{"formula": "4H-silicon carbide", "case": "S–Ti complex (S_C–Ti_Si), 4H polytype, charge 0, spin 1, on the quasi-cubic site of C and the quasi-cubic site of Si, about C3v symmetry, nucleus: Si with 4 C at 1.83 to 1.94 Å, 2.71 Å from the atom with the most spin, mean of 3 alike", "xc": "PBEsol on HSE06 geometries", "Voronoi atomic spin population ρ [electrons]": 0.036}
{"formula": "HfO2", "sg": "Pca21", "case": "N on O's site next to Si on Hf's site, charge 0, spin 1/2, on the O site with 3 Hf at a mean 2.10 Å, about C1 symmetry, nucleus: Si with 4 O at 1.69 to 1.97 Å and 1 N at 1.83 Å, part of the defect, 1.83 Å from the atom with the most spin", "xc": "DD-PBE0 on HSE06 geometries", "remark": "this charge is never the stable one; the electron may be partly the host's own", "Voronoi atomic spin population ρ [electrons]": -0.011}
{"formula": "monoclinic ZrO2", "sg": "P21/c", "case": "Ca on Zr's site next to F on O's site, charge 0, spin 1/2, on the O site with 3 Zr at a mean 2.09 Å, about C1 symmetry, nucleus: Zr with 7 O at 2.05 to 2.30 Å, 4.03 Å from the atom with the most spin", "xc": "DFT-HSE06", "remark": "this charge is never the stable one", "Voronoi atomic spin population ρ [electrons]": 0.006, "atomic s spin population ρs (PAW sphere) [electrons]": 0.001, "p-orbital spin population in the atom's PAW sphere [electrons]": 0.002, "d-orbital spin population in the atom's PAW sphere [electrons]": 0.002}
{"formula": "silicon (Si)", "case": "Be substitutional (Be_Si), charge -1, spin 1/2, about Cs symmetry, nucleus: Si with 1 Be at 2.33 Å and 3 Si at 2.35 to 2.36 Å, with the most spin", "xc": "DFT-HSE06", "remark": "probably depends on the cell's size", "Voronoi atomic spin population ρ [electrons]": 0.193, "atomic s spin population ρs (PAW sphere) [electrons]": 0.012, "p-orbital spin population in the atom's PAW sphere [electrons]": 0.085, "d-orbital spin population in the atom's PAW sphere [electrons]": 0.002}